SrLaO2Cl [Cmcm] / r²SCAN+rVV10 / density: 4.60 g/cm³ / energy above competing phases: 90 meV/atom / cohesive energy: 5.92 eV/atom
ordered PtSn0.5Ge0.5Te [P-1, No. 2] / r²SCAN+rVV10 / density: 10.20 g/cm³ / energy above competing phases: 31 meV/atom / cohesive energy: 4.64 eV/atom / states at Fermi level: 0.08 per eV per atom
Li2CoMnS4 [I-4] / r²SCAN / density: 2.73 g/cm³ / cohesive energy: 3.77 eV/atom / states at Fermi level: 0.348 per eV per atom
La2MgRu3 [P6_3/mmc, No. 194] / r²SCAN / density: 8.39 g/cm³ / energy above competing phases: 83 meV/atom / cohesive energy: 4.86 eV/atom / states at Fermi level: 0.66 per eV per atom
NaCrF4 [P21/c] / r²SCAN / density: 3.37 g/cm³ / energy above competing phases: 2 meV/atom / cohesive energy: 4.45 eV/atom
Tl3PS4 [Cmcm], no spin / r²SCAN+rVV10 / density: 6.14 g/cm³ / cohesive energy: 3.36 eV/atom; vs experiment: Tl3PS4 (K3PS4 type, Pnma): density = 6.04 g/cm³ (X-ray density, X-ray diffraction)
Mn2NiPt [Pmmm, No. 47] / r²SCAN / density: 11.30 g/cm³ / energy above competing phases: 17 meV/atom / cohesive energy: 4.71 eV/atom / states at Fermi level: 0.09 per eV per atom
BiCsHf2O6 [Pmn2_1, No. 31] / r²SCAN / density: 8.95 g/cm³ / cohesive energy: 6.09 eV/atom